Computed values

interstitial O at the coincidence interface of Si-terminated CoSi2(111) with Ti(0001), one solute atom per 0.86 nm², matched at 7:12 surface cells, rotated by 10.9°, Ti strained by -2.2% and -2.2%
functional: RPBE
remark: not checked against measurements; an idealized interface, with no sites tried inside the Ti; the partner has distorted; the interface was relaxed in a higher electronic state
segregation energy from an interstitial site in bulk CoSi2 (negative if bound) (most stable site): -4.43 eV

interstitial H at the coincidence interface of Si-terminated CoSi2(111) with β-Si3N4(0001), one solute atom per 0.49 nm², matched at 4:1 surface cells, rotated by 0°, Si3N4 strained by -1.2% and -1.2%
functional: r²SCAN
remark: not checked against measurements; an idealized interface, with no sites tried inside the Si3N4
segregation energy from an interstitial site in bulk CoSi2 (negative if bound) (most stable site): -1.54 eV